Calculations on GaGeSbSe4 in R3m with r2SCAN+rVV10 (remark: without LO-TO splitting) yield a top zone-centre optical mode of 240 cm-1.